DFT results

Compound; Space group; Method; Remark; Net moment [μB/atom]
Ca7Cu16NiO32; P2; HSEsol; the magnetic order is undecided; 0.04
Ti5Ge4; Pnma, no. 62; DFT (PBEsol); -; 0.00
LiSr2Mg2ScN4; P21/m, no. 11; r2SCAN meta-GGA; -; 0.00
Hf12TlPbGe4C6; P3; r2SCAN meta-GGA; -; 0.00
RbKNaFeF6; F-43m, no. 216; r2SCAN+U; -; 0.00
LaAgTi2O6; R32, no. 155; r2SCAN meta-GGA; -; 0.00
ZrTi15O32; I-4m2, no. 119; r2SCAN meta-GGA; -; 0.00
ThCo5P3H; Cmcm, no. 63; r2SCAN meta-GGA; -; 0.00
Li13GaNb14O28; P-3, no. 147; r2SCAN meta-GGA; -; 0.00
SnGe8As; R-3m, no. 166; r2SCAN+rVV10; -; 0.00
Bi16HgZr15O56; P1, no. 1; r2SCAN meta-GGA; -; 0.00
CsThIr3Si3; P4/nmm, no. 129; r2SCAN+rVV10; -; 0.00
Ba23HgSb8(BO3)8; Cm, no. 8; HSEsol; -; 0.00
CaCdW2O8; I-4; r2SCAN meta-GGA; -; 0.00
Cs6In5AlF18; P-3m1, no. 164; r2SCAN+rVV10; -; 0.00
Sr4AgTe5; I4/m, no. 87; r2SCAN meta-GGA; -; 0.00
Pb2Sb3O9F; R-3, no. 148; HSE06+D3; -; 0.00
Hf2SbN2; Fddd; r2SCAN meta-GGA; -; 0.00
Nb18N19; C2, no. 5; r2SCAN meta-GGA; the magnetic order is undecided; 0.02
TiNbO3(PO4); P21, no. 4; r2SCAN meta-GGA; -; 0.00
Be13BCl5F24; Cm, no. 8; r2SCAN meta-GGA; -; 0.00
Ni5N; Cmmm; r2SCAN meta-GGA; the magnetic order is undecided; 0.00
Rb2Sr2TiNb2O10; Ccc2, no. 37; r2SCAN meta-GGA; -; 0.00
SrCa2N2; Pbcn; r2SCAN+U; -; 0.00